Computed values

Q: What does r²SCAN with HSE06 band edges give for HfSi on Ga2AsP(110) (remark: this method failed a lab check: a barrier's change between two contacts on one III–V crystal; this method failed a lab check: a barrier's change between two nitrides or other such compounds on Si or Ge)?
A: The electron injection barrier is 0.96 eV and the hole injection barrier is 0.85 eV.

Task: estimate the r²SCAN+rVV10 with HSE06 band edges result for Pd(111) on MgF2(110) (rutile structure).
Answer: electron injection barrier 3.56 eV